Computed values

With r2SCAN+rVV10, we obtain for an unsupported (011) nanosheet comprising 8 cationic layers of orthorhombic Pca21-Hf$_{0.5}$Zr$_{0.5}$O$_2$ (1 HCl adsorbed for every 37 Å² of each face, alternately stacked Hf and Zr planes, polar direction parallel to c) (remark: not checked against measurements; includes the effect of the field from its faces' net charge; it may have no barrier to the lower form; only metastable) a surface excess energy per unit area relative to the parent crystal and gaseous HCl at 0 K, averaged over both sides of 1.052 J/m2, a ΔE vs. bulk m-phase (P21/c) and free HCl at 0 K of 346.4 meV per cation and a ΔE above the lowest-energy configuration found for the same film of 55 meV per cation.
With PBEsol on r2SCAN+rVV10 geometries, we obtain for a free-standing cubic (P$\bar{4}$3m) HfO$_2$(111) slab with 2 cation layers (clean slab) (remark: not checked against measurements; the film left that phase as it relaxed, and what it became depends on the search) a slab energy in excess of the bulk crystal divided by the total area of both surfaces of 1.120 J/m2, a relative energy ΔE referenced to monoclinic P21/c bulk of 931.5 meV per cation and a magnitude of the vacuum-level offset between the two faces of 0.00 eV.
With LDA on r2SCAN+rVV10 geometries, we obtain for an unsupported (001) nanosheet comprising 2 cationic layers of orthorhombic Pca21-ZrO$_2$ (polar c axis, 1×2 supercell, 1 O²⁻ added to the positive surface and as many removed from the negative surface per 53 Å² cell, surfaces labeled by the as-cut polarization) (remark: not checked against measurements; the film left that phase as it relaxed, and what it became depends on the search) a slab energy in excess of the bulk crystal divided by the total area of both surfaces of 1.552 J/m2, a relative energy ΔE referenced to monoclinic P21/c bulk of 1332.9 meV per cation and an E$_{vac}$ at the face with positive polarisation charge referenced to E$_{vac}$ at the face with negative polarisation charge of 0.27 eV.